UWB4 (No. 65) (under biaxial strain of +3% in the (001) plane) was studied in HSE06 (remark: doubtful), where its magnetization M equals 0.31 Bohr magnetons per atom.